## Zr4InC2 (space group P6_3/mmc)
r²SCAN results
G: 78 GPa
Young's modulus (Y): 195 GPa

## Nb5Ga2C4 (space group P63/mmc)
r²SCAN results
G: 120 GPa
Young's modulus (Y): 303 GPa

## Bi2O2(SO3) (space group P1)
r²SCAN results
G: 32 GPa
Young's modulus (Y): 79 GPa

## Ac3GeTe2 (space group I4/mmm)
r2SCAN+rVV10 results
G: 28 GPa
Young's modulus (Y): 72 GPa

## Li2NbNi9Zn4Sb2 (space group I4/mmm)
r²SCAN results
G: 42 GPa
Young's modulus (Y): 111 GPa

## TaNb2C3 (space group I4/mmm)
r²SCAN results
G: 223 GPa
Young's modulus (Y): 543 GPa

## Hf3TeSe (space group I4mm)
PBEsol results
G: 52 GPa
Young's modulus (Y): 125 GPa

## LiFe7Co16Sn7P (space group I4mm)
r²SCAN results
G: 86 GPa
Young's modulus (Y): 221 GPa

## Y2AsN (space group Pnma)
r²SCAN results
G: 58 GPa
Young's modulus (Y): 138 GPa

## KTlLa4O4Te3 (space group I4mm)
PBEsol results
G: 22 GPa
Young's modulus (Y): 56 GPa

## Zr4SnTa2O14 (space group C2/c)
r²SCAN results
G: 78 GPa
Young's modulus (Y): 200 GPa

## Li7Ta11N16 (space group P2/m)
r²SCAN results
G: 176 GPa
Young's modulus (Y): 419 GPa

## KMg2V4Si8O24 (space group P2/m)
r²SCAN results
G: 27 GPa
Young's modulus (Y): 71 GPa

## Ba4Ti6HO13 (space group I4/mmm)
r²SCAN results
G: 79 GPa
Young's modulus (Y): 201 GPa

## LaNbO4 (space group P21/c)
r2SCAN+rVV10 results
G: 62 GPa
Young's modulus (Y): 161 GPa

## Cd2AlPaO6 (space group P2_1/c)
r²SCAN results
G: 70 GPa
Young's modulus (Y): 186 GPa

## Ti2Co3Ni3 (space group Pmmm)
r²SCAN results
G: 110 GPa
Young's modulus (Y): 278 GPa

## NiScTe2 (space group Pmna)
r²SCAN results
G: 13 GPa
Young's modulus (Y): 34 GPa

## ThZr2N4 (space group Pnma)
r²SCAN results
G: 97 GPa
Young's modulus (Y): 250 GPa

## Th7ZrN8H8 (space group F-43m)
r²SCAN results
G: 77 GPa
Young's modulus (Y): 197 GPa

## Co15IrPt56 (space group Cm)
r²SCAN results
G: 90 GPa
Young's modulus (Y): 241 GPa

## Nb11FeSi24 (space group C222)
r²SCAN results
G: 144 GPa
Young's modulus (Y): 339 GPa

## LaGa2 (space group P6/mmm)
r²SCAN results
G: 58 GPa
Young's modulus (Y): 137 GPa

## TaNb4S4 (space group I4/m)
r²SCAN results
G: 67 GPa
Young's modulus (Y): 175 GPa